{"formula": "SnMnTeO6", "sg": "P-31c", "xc": "r2SCAN+U", "shear modulus [GPa]": 57.9, "Young's modulus [GPa]": 151, "Poisson ratio": 0.30, "density [g/cm³]": 5.98, "hydrostatic bulk modulus [GPa]": 115, "universal anisotropy index": 0.67}
{"formula": "CaAl2S4", "sg": "Fddd", "xc": "r2SCAN meta-GGA", "shear modulus [GPa]": 26.9, "Young's modulus [GPa]": 67.9, "Poisson ratio": 0.26, "density [g/cm³]": 2.41, "hydrostatic bulk modulus [GPa]": 46.3, "universal anisotropy index": 0.92}